DFT results

r²SCAN+U gives CaMnO2 in Pmmn a site-averaged Mn spin moment (incl. induced contributions) of 5 μB.

r²SCAN gives ZrNi2P2 in P-3m1 a site-averaged Ni spin moment (incl. induced contributions) of 0.24 μB.

r²SCAN+U gives Ba2LaWO6 in P21/c a site-averaged W spin moment (incl. induced contributions) of 1 μB.

r²SCAN gives La2NiIrO6 in P-1 a site-averaged Ni spin moment (incl. induced contributions) of 1.87 μB and a site-averaged Ir spin moment (incl. induced contributions) of 0.93 μB.

r²SCAN predicts that ScCoIn2 in Cmcm has a site-averaged Co spin moment (incl. induced contributions) of 0.88 μB.

r²SCAN+U predicts that Sr2GdMoO6 in P21/c has a site-averaged Gd spin moment (incl. induced contributions) of 7 μB and a site-averaged Mo spin moment (incl. induced contributions) of 1 μB.

r²SCAN gives CrSnO2 in R-3m a site-averaged Cr spin moment (incl. induced contributions) of 2.97 μB.

r²SCAN+U predicts that SrCoSeO6 in C2 has a site-averaged Co spin moment (incl. induced contributions) of 1 μB.